DFT results

formula & method & remark & result \\
\hline
amorphous Si56Al23B21 oxynitride with 40% N & r2SCAN with HSE06's shift & a learned potential made the glass & calculated Tauc gap 5.28 eV; refractive index at 633 nm 1.751 \\
amorphous Bi$_{0.42}$Nb$_{0.3}$Ti$_{0.28}$O$_x$ & r2SCAN with HSE06's shift & a learned potential made the glass & calculated Tauc gap 3.85 eV; refractive index at 633 nm 2.348 \\
amorphous Te$_{0.88}$Si$_{0.12}$ & r2SCAN with HSE06's shift & a learned potential made the glass; this method failed a lab check: Tauc gap, between like materials & calculated Tauc gap 0.717 eV \\
amorphous Se$_{0.45}$As$_{0.2}$Te$_{0.2}$Ge$_{0.15}$ & r2SCAN with HSE06's shift & a learned potential made the glass; this method failed a lab check: Tauc gap, between like materials & calculated Tauc gap 1.29 eV \\
amorphous Zn60Ge20W20 oxide & r2SCAN with HSE06's shift & a learned potential made the glass & calculated Tauc gap 3.93 eV; refractive index at 633 nm 1.931 \\
amorphous silicon aluminum oxynitride (Si$_{0.95}$Al$_{0.05}$O$_{1.436}$N$_{0.359}$) & r2SCAN with HSE06's shift & a learned potential made the glass & calculated Tauc gap 6.02 eV; refractive index at 633 nm 1.615 \\
amorphous S$_{0.47}$Sb$_{0.26}$Ge$_{0.18}$Te$_{0.09}$ & r2SCAN with HSE06's shift & a learned potential made the glass; this method failed a lab check: Tauc gap, between like materials & calculated Tauc gap 1.15 eV \\
amorphous Si70Ca22Al8 oxide & r2SCAN with HSE06's shift & a learned potential made the glass & calculated Tauc gap 6.72 eV; refractive index at 633 nm 1.551 \\
amorphous Te$_{0.68}$Ge$_{0.24}$Sb$_{0.08}$ & r2SCAN with HSE06's shift & a learned potential made the glass; this method failed a lab check: Tauc gap, between like materials & calculated Tauc gap 0.560 eV \\
amorphous Zr50Ti33Bi17 oxide & r2SCAN with HSE06's shift & a learned potential made the glass & calculated Tauc gap 4.02 eV; refractive index at 633 nm 2.303 \\
amorphous Bi$_{0.63}$Pb$_{0.37}$O$_x$ & r2SCAN with HSE06's shift & a learned potential made the glass & calculated Tauc gap 2.92 eV; refractive index at 633 nm 2.410 \\
amorphous Ge20Sb12Se50Te18 & r2SCAN with HSE06's shift & a learned potential made the glass; this method failed a lab check: Tauc gap, between like materials & calculated Tauc gap 1.23 eV \\
amorphous zirconium lanthanum oxynitride (Zr$_{0.68}$La$_{0.32}$O$_{1.455}$N$_{0.257}$) & r2SCAN with HSE06's shift & a learned potential made the glass & calculated Tauc gap 3.66 eV; refractive index at 633 nm 2.245 \\
amorphous Sb$_{0.5}$Te$_{0.32}$Si$_{0.18}$ & r2SCAN with HSE06's shift & a learned potential made the glass; this method failed a lab check: Tauc gap, between like materials & calculated Tauc gap 0.380 eV \\
amorphous Ta$_{0.5}$Ti$_{0.38}$Pb$_{0.12}$O$_x$ & r2SCAN with HSE06's shift & a learned potential made the glass & calculated Tauc gap 4.11 eV; refractive index at 633 nm 2.245 \\
amorphous Zr$_{0.59}$Ti$_{0.23}$Bi$_{0.18}$O$_x$ & r2SCAN with HSE06's shift & a learned potential made the glass & calculated Tauc gap 4.11 eV; refractive index at 633 nm 2.293 \\
amorphous aluminum boron silicon oxynitride (Al$_{0.55}$B$_{0.26}$Si$_{0.19}$O$_{1.478}$N$_{0.078}$) & r2SCAN with HSE06's shift & a learned potential made the glass & calculated Tauc gap 6.22 eV; refractive index at 633 nm 1.609 \\
amorphous Ta$_{0.5}$Nb$_{0.35}$La$_{0.15}$O$_x$ & r2SCAN with HSE06's shift & a learned potential made the glass & calculated Tauc gap 4.47 eV; refractive index at 633 nm 2.085 \\
amorphous titanium silicon oxide (Si/(Ti+Si) = 0.12) & r2SCAN with HSE06's shift & a learned potential made the glass & calculated Tauc gap 3.99 eV; refractive index at 633 nm 2.327 \\
amorphous La$_{0.5}$Ti$_{0.31}$Hf$_{0.19}$O$_x$ & r2SCAN with HSE06's shift & a learned potential made the glass & calculated Tauc gap 4.57 eV; refractive index at 633 nm 2.139 \\
amorphous Zn$_{0.5}$W$_{0.2}$Ge$_{0.15}$Si$_{0.15}$O$_x$ & r2SCAN with HSE06's shift & a learned potential made the glass & calculated Tauc gap 4.32 eV; refractive index at 633 nm 1.860 \\
amorphous Si77B23 oxynitride with 47% N & r2SCAN with HSE06's shift & a learned potential made the glass & calculated Tauc gap 5.15 eV; refractive index at 633 nm 1.707 \\
amorphous silicon boron oxynitride (Si$_{0.8}$B$_{0.2}$O$_{1.178}$N$_{0.481}$) & r2SCAN with HSE06's shift & a learned potential made the glass & calculated Tauc gap 4.96 eV; refractive index at 633 nm 1.614 \\
amorphous Se$_{0.49}$Si$_{0.45}$As$_{0.06}$ & r2SCAN with HSE06's shift & a learned potential made the glass; this method failed a lab check: Tauc gap, between like materials & calculated Tauc gap 2.05 eV \\